Computed values

According to HSE06, a complex of a fluorine interstitial and a germanium substitutional on zirconium in monoclinic ZrO₂ [P2₁/c, No. 14] (lowest-energy configuration for each charge state) (remark: not checked against measurements) has an E_f(strained) − E_f(unstrained) for q = -1 at EF = E_VBM, hydrostatic ΔV/V0 = -1.5% of -48 meV, an E_f(strained) − E_f(unstrained) for q = -1 at EF = E_VBM, hydrostatic ΔV/V0 = +1.5% of 52 meV, a change in defect formation energy at -2% biaxial strain in the (001) plane for charge state -1, with the Fermi level at the VBM of -255 meV, a change in defect formation energy at +2% biaxial strain in the (001) plane for charge state -1, with the Fermi level at the VBM of 222 meV, a change in defect formation energy at -1% strain under uniaxial stress along [100], charge state -1, Fermi level at the VBM of -99 meV and a change in defect formation energy at +1% strain under uniaxial stress along [100], charge state -1, Fermi level at the VBM of 105 meV.

At the HSE06 level, a rhodium substitutional in diamond (C) (lowest-energy configuration for each charge state) (remark: the spin is unsure) shows an E_f(strained) − E_f(unstrained) for q = -1 at EF = E_VBM, hydrostatic ΔV/V0 = -1.5% of 563 meV, an E_f(strained) − E_f(unstrained) for q = -1 at EF = E_VBM, hydrostatic ΔV/V0 = +1.5% of -549 meV, a formation energy shift for q = -1 at EF = EV under -2% in-plane biaxial strain on (001), energetically preferred orientation of 992 meV, a formation energy shift for q = -1 at EF = EV under +2% in-plane biaxial strain on (001), energetically preferred orientation of -1816 meV, a strain-induced shift in formation energy for the lowest-energy defect orientation, uniaxial stress along [110], -1% strain, q = -1, EF = E_VBM of 170 meV and a strain-induced shift in formation energy for the lowest-energy defect orientation, uniaxial stress along [110], +1% strain, q = -1, EF = E_VBM of -622 meV.

At the PBEsol level, a boron substitutional on carbon in B1 TiC (remark: not checked against measurements) shows a ΔE^f (hydrostatic, ΔV/V0 = -1.5%) of 56 meV, a ΔE^f (hydrostatic, ΔV/V0 = +1.5%) of -56 meV, a change in defect formation energy at -2% biaxial strain in the (001) plane of 121 meV, a change in defect formation energy at +2% biaxial strain in the (001) plane of -113 meV, a change in defect formation energy at -1% strain under uniaxial stress along [100] of 24 meV and a change in defect formation energy at +1% strain under uniaxial stress along [100] of -23 meV.

At the PBEsol level, a gallium substitutional in fcc Ag (remark: this method missed its lab check) shows a ΔE^f (hydrostatic, ΔV/V0 = -1.5%) of -9 meV, a ΔE^f (hydrostatic, ΔV/V0 = +1.5%) of 8 meV, a change in defect formation energy at -2% biaxial strain in the (111) plane of -26 meV, a change in defect formation energy at +2% biaxial strain in the (111) plane of 8 meV, a change in defect formation energy at -1% strain under uniaxial stress along [100] of -2 meV and a change in defect formation energy at +1% strain under uniaxial stress along [100] of -1 meV.

According to HSE06, antisite zinc on the gallium sublattice in InGaZnO₄ [P2/m, No. 10] (no cation disorder, lowest-energy defect geometry at each charge) (remark: not checked against measurements) has an E_f(strained) − E_f(unstrained) for q = -1 at EF = E_VBM, hydrostatic ΔV/V0 = -1.5% of 30 meV, an E_f(strained) − E_f(unstrained) for q = -1 at EF = E_VBM, hydrostatic ΔV/V0 = +1.5% of -33 meV, a change in defect formation energy at -2% biaxial strain in the (001) plane for charge state -1, with the Fermi level at the VBM of 180 meV, a change in defect formation energy at +2% biaxial strain in the (001) plane for charge state -1, with the Fermi level at the VBM of -168 meV, a change in defect formation energy at -1% strain under uniaxial stress along [100], charge state -1, Fermi level at the VBM of 11 meV and a change in defect formation energy at +1% strain under uniaxial stress along [100], charge state -1, Fermi level at the VBM of -11 meV.

According to PBEsol, an indium substitutional on cobalt in B20 CoSi [P2₁3, No. 198] (remark: not checked against measurements) has a ΔE^f (hydrostatic, ΔV/V0 = -1.5%) of 317 meV, a ΔE^f (hydrostatic, ΔV/V0 = +1.5%) of -307 meV, a change in defect formation energy at -2% biaxial strain in the (001) plane of 526 meV, a change in defect formation energy at +2% biaxial strain in the (001) plane of -485 meV, a change in defect formation energy at -1% strain under uniaxial stress along [100] of 92 meV and a change in defect formation energy at +1% strain under uniaxial stress along [100] of -90 meV.

At the HSE06 level, P on Si's site next to interstitial H in HfSiO4 [I41/amd] (in its lowest form at each charge) (remark: not checked against measurements) shows a ΔE^f (q = 0, hydrostatic, ΔV/V0 = -1.5%) of -1 meV, a ΔE^f (q = 0, hydrostatic, ΔV/V0 = +1.5%) of -3 meV, an E_form(ε_biax = -2%) − E_form(ε_biax = 0), (001) plane, q = 0 of -46 meV, an E_form(ε_biax = +2%) − E_form(ε_biax = 0), (001) plane, q = 0 of 8 meV, a change in defect formation energy at -1% strain under uniaxial stress along [100] for charge state 0, most favorable orientation of -20 meV and a change in defect formation energy at +1% strain under uniaxial stress along [100] for charge state 0, most favorable orientation of -4 meV.

At the PBEsol level, a zirconium substitutional on nickel in orthorhombic NiSi [Pnma, No. 62] (remark: not checked against measurements) shows a ΔE^f (hydrostatic, ΔV/V0 = -1.5%) of 267 meV, a ΔE^f (hydrostatic, ΔV/V0 = +1.5%) of -259 meV, a change in defect formation energy at -2% biaxial strain in the (001) plane of 269 meV, a change in defect formation energy at +2% biaxial strain in the (001) plane of -328 meV, a change in defect formation energy at -1% strain under uniaxial stress along [100] of 53 meV and a change in defect formation energy at +1% strain under uniaxial stress along [100] of -54 meV.

According to HSE06, a complex of a missing oxygen atom and a sodium substitutional on zinc in wurtzite ZnO [P6₃mc, No. 186] (lowest-energy configuration for each charge state) (remark: not checked against measurements) has an E_f(strained) − E_f(unstrained) for q = -1 at EF = E_VBM, hydrostatic ΔV/V0 = -1.5% of -48 meV, an E_f(strained) − E_f(unstrained) for q = -1 at EF = E_VBM, hydrostatic ΔV/V0 = +1.5% of 30 meV, a change in defect formation energy at -2% biaxial strain in the (001) plane for charge state -1, with the Fermi level at the VBM of -64 meV, a change in defect formation energy at +2% biaxial strain in the (001) plane for charge state -1, with the Fermi level at the VBM of 7 meV, a strain-induced shift in formation energy for the lowest-energy defect orientation, uniaxial stress along [100], -1% strain, q = -1, EF = E_VBM of -44 meV and a strain-induced shift in formation energy for the lowest-energy defect orientation, uniaxial stress along [100], +1% strain, q = -1, EF = E_VBM of -22 meV.

At the PBEsol level, vanadium (V, which isn't a vacancy) on Al's site in B2 NiAl [Pm-3m] (remark: not checked against measurements) shows a ΔE^f (hydrostatic, ΔV/V0 = -1.5%) of 11 meV, a ΔE^f (hydrostatic, ΔV/V0 = +1.5%) of -9 meV, a change in defect formation energy at -2% biaxial strain in the (001) plane of 4 meV, a change in defect formation energy at +2% biaxial strain in the (001) plane of -11 meV, a change in defect formation energy at -1% strain under uniaxial stress along [100] of 1 meV and a change in defect formation energy at +1% strain under uniaxial stress along [100] of -2 meV.

At the HSE06 level, a copper substitutional on aluminum in corundum (Al₂O₃) (lowest-energy configuration for each charge state) (remark: the supercell may bias an open shell's anisotropy; not checked against measurements) shows a ΔE^f (q = 0, hydrostatic, ΔV/V0 = -1.5%) of 54 meV, a ΔE^f (q = 0, hydrostatic, ΔV/V0 = +1.5%) of -53 meV, an E_form(ε_biax = -2%) − E_form(ε_biax = 0), (001) plane, q = 0 of 111 meV, an E_form(ε_biax = +2%) − E_form(ε_biax = 0), (001) plane, q = 0 of -124 meV, a change in defect formation energy at -1% strain under uniaxial stress along [100] for charge state 0, most favorable orientation of 20 meV and a change in defect formation energy at +1% strain under uniaxial stress along [100] for charge state 0, most favorable orientation of -21 meV.

According to HSE06, a carbon substitutional on oxygen in MgO [Fm3̄m, No. 225] (lowest-energy configuration for each charge state) (remark: the supercell may bias an open shell's anisotropy; not checked against measurements) has an E_f(strained) − E_f(unstrained) for q = -1 at EF = E_VBM, hydrostatic ΔV/V0 = -1.5% of 154 meV, an E_f(strained) − E_f(unstrained) for q = -1 at EF = E_VBM, hydrostatic ΔV/V0 = +1.5% of -151 meV, a formation energy shift for q = -1 at EF = EV under -2% in-plane biaxial strain on (001), energetically preferred orientation of 228 meV, a formation energy shift for q = -1 at EF = EV under +2% in-plane biaxial strain on (001), energetically preferred orientation of -300 meV, a strain-induced shift in formation energy for the lowest-energy defect orientation, uniaxial stress along [110], -1% strain, q = -1, EF = E_VBM of 8 meV and a strain-induced shift in formation energy for the lowest-energy defect orientation, uniaxial stress along [110], +1% strain, q = -1, EF = E_VBM of -133 meV.

According to HSE06, a sodium substitutional on aluminum in wurtzite AlN [P6₃mc, No. 186] (lowest-energy configuration for each charge state) (remark: not checked against measurements) has an E_f(strained) − E_f(unstrained) for q = -1 at EF = E_VBM, hydrostatic ΔV/V0 = -1.5% of 194 meV, an E_f(strained) − E_f(unstrained) for q = -1 at EF = E_VBM, hydrostatic ΔV/V0 = +1.5% of -196 meV, a change in defect formation energy at -2% biaxial strain in the (001) plane for charge state -1, with the Fermi level at the VBM of 556 meV, a change in defect formation energy at +2% biaxial strain in the (001) plane for charge state -1, with the Fermi level at the VBM of -638 meV, a strain-induced shift in formation energy for the lowest-energy defect orientation, uniaxial stress along [100], -1% strain, q = -1, EF = E_VBM of 98 meV and a strain-induced shift in formation energy for the lowest-energy defect orientation, uniaxial stress along [100], +1% strain, q = -1, EF = E_VBM of -126 meV.

At the HSE06 level, a complex of a hydrogen interstitial and a carbon substitutional on arsenic in zincblende GaAs (lowest-energy configuration for each charge state) shows a ΔE^f (q = 0, hydrostatic, ΔV/V0 = -1.5%) of -80 meV, a ΔE^f (q = 0, hydrostatic, ΔV/V0 = +1.5%) of 74 meV, an E_f(ε) − E_f(0) for charge state q = 0, biaxial strain ε = -2% in the (001) plane, most favorable orientation of -137 meV, an E_f(ε) − E_f(0) for charge state q = 0, biaxial strain ε = +2% in the (001) plane, most favorable orientation of 102 meV, a change in defect formation energy at -1% strain under uniaxial stress along [110] for charge state 0, most favorable orientation of -57 meV and a change in defect formation energy at +1% strain under uniaxial stress along [110] for charge state 0, most favorable orientation of -3 meV.

At the HSE06 level, an antimony substitutional on silicon in sinoite (Si₂N₂O) (lowest-energy configuration for each charge state) (remark: not checked against measurements) shows an E_f(strained) − E_f(unstrained) for q = -1 at EF = E_VBM, hydrostatic ΔV/V0 = -1.5% of 205 meV, an E_f(strained) − E_f(unstrained) for q = -1 at EF = E_VBM, hydrostatic ΔV/V0 = +1.5% of -201 meV, a change in defect formation energy at -2% biaxial strain in the (001) plane for charge state -1, with the Fermi level at the VBM of 561 meV, a change in defect formation energy at +2% biaxial strain in the (001) plane for charge state -1, with the Fermi level at the VBM of -541 meV, a change in defect formation energy at -1% strain under uniaxial stress along [100], charge state -1, Fermi level at the VBM of 162 meV and a change in defect formation energy at +1% strain under uniaxial stress along [100], charge state -1, Fermi level at the VBM of -172 meV.

At the HSE06 level, B on Si's site next to interstitial Li in diamond cubic Si [Fd-3m] (in its lowest form at each charge) shows a ΔE^f (q = 0, hydrostatic, ΔV/V0 = -1.5%) of -111 meV, a ΔE^f (q = 0, hydrostatic, ΔV/V0 = +1.5%) of 105 meV, an E_f(ε) − E_f(0) for charge state q = 0, biaxial strain ε = -2% in the (001) plane, most favorable orientation of -182 meV, an E_f(ε) − E_f(0) for charge state q = 0, biaxial strain ε = +2% in the (001) plane, most favorable orientation of 179 meV, a change in defect formation energy at -1% strain under uniaxial stress along [110] for charge state 0, most favorable orientation of -50 meV and a change in defect formation energy at +1% strain under uniaxial stress along [110] for charge state 0, most favorable orientation of 35 meV.

At the HSE06 level, interstitial F in diamond-cubic Ge [Fd-3m] (in its lowest form at each charge) shows an E_f(strained) − E_f(unstrained) for q = +1 at EF = E_VBM, hydrostatic ΔV/V0 = -1.5% of 127 meV, an E_f(strained) − E_f(unstrained) for q = +1 at EF = E_VBM, hydrostatic ΔV/V0 = +1.5% of -124 meV, a formation energy shift for q = +1 at EF = EV under +2% in-plane biaxial strain on (001), energetically preferred orientation of -41 meV, a strain-induced shift in formation energy for the lowest-energy defect orientation, uniaxial stress along [110], -1% strain, q = +1, EF = E_VBM of 82 meV and a strain-induced shift in formation energy for the lowest-energy defect orientation, uniaxial stress along [110], +1% strain, q = +1, EF = E_VBM of -49 meV.

According to HSE06, a complex of a hydrogen interstitial and an aluminum substitutional on hafnium in o-HfO₂ [Pca2₁, No. 29] (lowest-energy configuration for each charge state) (remark: not checked against measurements) has an E_f(strained) − E_f(unstrained) for q = -2 at EF = E_VBM, hydrostatic ΔV/V0 = -1.5% of 23 meV, an E_f(strained) − E_f(unstrained) for q = -2 at EF = E_VBM, hydrostatic ΔV/V0 = +1.5% of -43 meV, a change in defect formation energy at -2% biaxial strain in the (001) plane for charge state -2, with the Fermi level at the VBM of -229 meV, a change in defect formation energy at +2% biaxial strain in the (001) plane for charge state -2, with the Fermi level at the VBM of -69 meV, a change in defect formation energy at -1% strain under uniaxial stress along [100], charge state -2, Fermi level at the VBM of -20 meV and a change in defect formation energy at +1% strain under uniaxial stress along [100], charge state -2, Fermi level at the VBM of -13 meV.

According to HSE06, antisite arsenic on the boron sublattice in cubic BAs (lowest-energy configuration for each charge state) (remark: not checked against measurements) has an E_f(strained) − E_f(unstrained) for q = +2 at EF = E_VBM, hydrostatic ΔV/V0 = -1.5% of 236 meV, an E_f(strained) − E_f(unstrained) for q = +2 at EF = E_VBM, hydrostatic ΔV/V0 = +1.5% of -229 meV, a change in defect formation energy at -2% biaxial strain in the (001) plane for charge state +2, with the Fermi level at the VBM of 700 meV, a change in defect formation energy at +2% biaxial strain in the (001) plane for charge state +2, with the Fermi level at the VBM of -78 meV, a change in defect formation energy at -1% strain under uniaxial stress along [110], charge state +2, Fermi level at the VBM of 257 meV and a change in defect formation energy at +1% strain under uniaxial stress along [110], charge state +2, Fermi level at the VBM of -20 meV.

At the HSE06 level, a complex of a phosphorus substitutional on silicon and an oxygen substitutional on carbon in 3C-SiC [F4̄3m, No. 216] (lowest-energy configuration for each charge state) (remark: not checked against measurements) shows an E_f(strained) − E_f(unstrained) for q = +1 at EF = E_VBM, hydrostatic ΔV/V0 = -1.5% of 8 meV, an E_f(strained) − E_f(unstrained) for q = +1 at EF = E_VBM, hydrostatic ΔV/V0 = +1.5% of -10 meV, a formation energy shift for q = +1 at EF = EV under -2% in-plane biaxial strain on (001), energetically preferred orientation of 53 meV, a formation energy shift for q = +1 at EF = EV under +2% in-plane biaxial strain on (001), energetically preferred orientation of 104 meV, a strain-induced shift in formation energy for the lowest-energy defect orientation, uniaxial stress along [110], -1% strain, q = +1, EF = E_VBM of -16 meV and a strain-induced shift in formation energy for the lowest-energy defect orientation, uniaxial stress along [110], +1% strain, q = +1, EF = E_VBM of -60 meV.

According to HSE06, a germanium substitutional on aluminum in zincblende AlAs (lowest-energy configuration for each charge state) (remark: not checked against measurements) has a ΔE^f (q = 0, hydrostatic, ΔV/V0 = -1.5%) of 36 meV, a ΔE^f (q = 0, hydrostatic, ΔV/V0 = +1.5%) of -37 meV, an E_form(ε_biax = -2%) − E_form(ε_biax = 0), (001) plane, q = 0 of 36 meV, an E_form(ε_biax = +2%) − E_form(ε_biax = 0), (001) plane, q = 0 of -64 meV, a formation energy relative to the unstrained crystal at -1% strain under [110] uniaxial stress, defect charge 0 of 8 meV and a formation energy relative to the unstrained crystal at +1% strain under [110] uniaxial stress, defect charge 0 of -17 meV.

According to HSE06, Ti on La's site in hexagonal La2O3 [P-3m1] (in its lowest form at each charge) (remark: the supercell may bias an open shell's anisotropy; not checked against measurements) has a ΔE^f (q = 0, hydrostatic, ΔV/V0 = -1.5%) of -44 meV, a ΔE^f (q = 0, hydrostatic, ΔV/V0 = +1.5%) of 25 meV, an E_form(ε_biax = -2%) − E_form(ε_biax = 0), (001) plane, q = 0 of -322 meV, an E_form(ε_biax = +2%) − E_form(ε_biax = 0), (001) plane, q = 0 of 224 meV, a change in defect formation energy at -1% strain under uniaxial stress along [100] for charge state 0, most favorable orientation of -31 meV and a change in defect formation energy at +1% strain under uniaxial stress along [100] for charge state 0, most favorable orientation of 12 meV.

According to PBEsol, a missing titanium atom in rocksalt TiN [Fm3̄m, No. 225] (remark: not checked against measurements) has a ΔE^f (hydrostatic, ΔV/V0 = -1.5%) of -92 meV, a ΔE^f (hydrostatic, ΔV/V0 = +1.5%) of 81 meV, a change in defect formation energy at -2% biaxial strain in the (001) plane of -249 meV, a change in defect formation energy at +2% biaxial strain in the (001) plane of 131 meV, a change in defect formation energy at -1% strain under uniaxial stress along [100] of -44 meV and a change in defect formation energy at +1% strain under uniaxial stress along [100] of 32 meV.

At the PBEsol level, an iridium substitutional on titanium in C54 TiSi₂ [Fddd, No. 70] (remark: not checked against measurements) shows a ΔE^f (hydrostatic, ΔV/V0 = -1.5%) of -67 meV, a ΔE^f (hydrostatic, ΔV/V0 = +1.5%) of 65 meV, a change in defect formation energy at -2% biaxial strain in the (001) plane of -191 meV, a change in defect formation energy at +2% biaxial strain in the (001) plane of 109 meV, a change in defect formation energy at -1% strain under uniaxial stress along [100] of -50 meV and a change in defect formation energy at +1% strain under uniaxial stress along [100] of 41 meV.